Task: estimate the PET-OMat-S (machine-learned potential) result for the neutral Va_Ag defect (site 2 of 3) in rhombohedral CuAg7O4 in R-3m, rhombohedral (24-atom cell, μ_i = μ_i(pure element)).
Answer: formation energy E_f 0.55 eV